Formula	Space group	Case	Method	Average volume per atom [Å3/atom]
ordered In$_{0.75}$Ga$_{0.25}$P	R3m, no. 160	-1.6% (0001) biaxial strain	CHGNet 0.3.0+D3(BJ) (machine-learned potential)	23.4
ScGa2In3N6	C2/m	-	DFT-LDA	11.0